{"compound": "ErAu3", "space_group": "Pmmn", "method": "r2SCAN", "Er 5d orbital occupancy per atom": 2.3, "occupied Er 5d band center relative to the Fermi level [eV]": -3.31, "Au 5d orbital occupancy per atom": 9.6, "occupied Au 5d band center relative to the Fermi level [eV]": -4.70}
{"compound": "GaGeO3", "space_group": "#162", "method": "r2SCAN", "Ga 4s orbital occupancy per atom": 0.5, "mean energy of the filled gallium 4s states measured from the valence band edge [eV]": -6.25, "Ga 4p orbital occupancy per atom": 0.7, "mean energy of the filled gallium 4p states measured from the valence band edge [eV]": -4.25, "Ge 4s orbital occupancy per atom": 0.8, "mean energy of the filled germanium 4s states measured from the valence band edge [eV]": -7.49}
{"compound": "V3(P2O7)2", "space_group": "#2", "method": "r2SCAN+U+rVV10", "V 3d orbital occupancy per atom": 3.2, "mean energy of the filled vanadium 3d states measured from the valence band edge [eV]": -2.24, "P 3p orbital occupancy per atom": 1.0, "mean energy of the filled phosphorus 3p states measured from the valence band edge [eV]": -7.55, "O 2p orbital occupancy per atom": 4.9, "mean energy of the filled oxygen 2p states measured from the valence band edge [eV]": -5.36}
{"compound": "NaSr2WO6", "space_group": "#14", "method": "r2SCAN", "W 5d orbital occupancy per atom": 3.0, "occupied W 5d band center relative to the Fermi level [eV]": -3.88, "O 2p orbital occupancy per atom": 5.0, "occupied O 2p band center relative to the Fermi level [eV]": -1.80}
{"compound": "C14H8Cl2N4O2", "space_group": "#12", "method": "r2SCAN+rVV10", "C 2p orbital occupancy per atom": 2.6, "mean energy of the filled carbon 2p states measured from the valence band edge [eV]": -4.80, "H 1s orbital occupancy per atom": 0.7, "mean energy of the filled hydrogen 1s states measured from the valence band edge [eV]": -5.55, "O 2p orbital occupancy per atom": 4.3, "mean energy of the filled oxygen 2p states measured from the valence band edge [eV]": -4.69}
{"compound": "RbCdRhBr6", "space_group": "P312", "method": "r2SCAN+rVV10", "Rb 4p orbital occupancy per atom": 6.0, "mean energy of the filled rubidium 4p states measured from the valence band edge [eV]": -9.79, "Cd 4d orbital occupancy per atom": 10, "mean energy of the filled cadmium 4d states measured from the valence band edge [eV]": -7.35, "Rh 4d orbital occupancy per atom": 7.8, "mean energy of the filled rhodium 4d states measured from the valence band edge [eV]": -1.86}
{"compound": "B1 RbI", "method": "r2SCAN+rVV10", "Rb 4p orbital occupancy per atom": 6.0, "mean energy of the filled rubidium 4p states measured from the valence band edge [eV]": -9.37, "I 5p orbital occupancy per atom": 5.8, "mean energy of the filled iodine 5p states measured from the valence band edge [eV]": -0.45}
{"compound": "Cs2NaP7", "space_group": "P21/c", "method": "r2SCAN+rVV10", "Cs 5p orbital occupancy per atom": 6.0, "mean energy of the filled cesium 5p states measured from the valence band edge [eV]": -8.58, "P 3p orbital occupancy per atom": 3.6, "mean energy of the filled phosphorus 3p states measured from the valence band edge [eV]": -2.86}
{"compound": "GeS", "space_group": "#186", "method": "r2SCAN+rVV10", "Ge 4s orbital occupancy per atom": 1.8, "mean energy of the filled germanium 4s states measured from the valence band edge [eV]": -7.27, "Ge 4p orbital occupancy per atom": 2.0, "S 3p orbital occupancy per atom": 4.4, "mean energy of the filled sulfur 3p states measured from the valence band edge [eV]": -4.13}
{"compound": "CaFeSi2", "space_group": "#11", "method": "r2SCAN", "Fe 3d orbital occupancy per atom": 7.0, "occupied Fe 3d band center relative to the Fermi level [eV]": -2.30, "Si 3p orbital occupancy per atom": 3.3, "occupied Si 3p band center relative to the Fermi level [eV]": -3.41}
{"compound": "As", "space_group": "Im-3m", "method": "r2SCAN", "As 4s orbital occupancy per atom": 1.9, "occupied As 4s band center relative to the Fermi level [eV]": -10.50, "As 4p orbital occupancy per atom": 3.1, "occupied As 4p band center relative to the Fermi level [eV]": -3.69}
{"compound": "Ag2TeO4", "space_group": "C2/m", "method": "r2SCAN", "O 2p orbital occupancy per atom": 5.0, "occupied O 2p band center relative to the Fermi level [eV]": -3.88}